Simulation summary

Crystal & Space group & Functional & Mean electron mass [m_e] \\
\hline
orthorhombic dipotassium trisulfide & #36 & PBEsol & 0.56 \\